First-principles data

compound & case & theory & remark & result \\
\hline
reaction Ru(Me-amd)2(CO)2* + O* → Ru(CH3NC(CH3)NCH2)(Me-amd)(CO)2* + OH* on Ru(0001) & Me-amd: N,N'-dimethylacetamidinate & r2SCAN+rVV10//rev-vdW-DF2 & this method puts whole depositions too far uphill & reaction energy (each species adsorbed separately) 0.32 eV \\
gaseous Hf(iPr)(NMe2)3 & name: tris(dimethylamido)(isopropyl)hafnium & binary-encounter-Bethe (BEB) theory on Hartree-Fock orbitals with an ωB97M-V threshold & not checked against measurements & electron-impact ionization rate coefficient (Maxwellian electrons, kT = 2 eV) 1.2e-15 m³/s; electron-impact ionization rate coefficient (Maxwellian electrons, kT = 3 eV) 7.9e-15 m³/s; electron-impact ionization rate coefficient (Maxwellian electrons, kT = 5 eV) 4.8e-14 m³/s; electron-impact ionization rate coefficient (Maxwellian electrons, kT = 10 eV) 2.4e-13 m³/s \\